PET-OMat-S (machine-learned potential) gives neutral $\mathrm{V_{I}}$ in PrBi$_2$O$_4$I [P4/mmm, tetragonal] (32-atom cell, from the pure elements) a formation energy of 1.74 eV.

DFT (r2SCAN) gives neutral $\mathrm{V_{Br}}$ (site 1 of 2) in Cs$_4$HBr$_3$ [Cmmm, orthorhombic] (32-atom cell, from the pure elements) a formation energy of 4.40 eV.